DFT results

Task: estimate the LAK result for HfZr2TiSi4O16 (P-4m2).
Answer: 50th-percentile optical transition energy 9.608 eV